initially unpassivated, dimerized silicon (100) in the buckled p(2×2) structure, after adsorbing 5.1 iodine atoms per nm², removal of one surface atom as SiI2(g), 1.18 nm² surface cell / RPBE//r²SCAN+rVV10 (remark: not checked against measurements; an upper bound) / removal energy at the easiest site found, with any ligands taken from the surface 3.57 eV
partially F-substituted Ge(100)-(2×1):Cl (one Cl per dimer atom, 4.7 Cl nm⁻² exchanged for F), removal of one surface atom as GeF4(g), 1.28 nm² surface cell / r²SCAN+rVV10 (remark: not checked against measurements; an upper bound) / removal energy at the easiest site found, with any ligands taken from the surface 3.55 eV
initially bare GaAs(110) surface at HBr coverage of 6.7 nm⁻², removal of one surface atom as GaBr3(g), 1.35 nm² surface cell / HSE06//r²SCAN+rVV10 (remark: not checked against measurements; a rebuilt layer, which a real surface needn't reach; an upper bound) / removal energy at the easiest site found, with any ligands taken from the surface 1.77 eV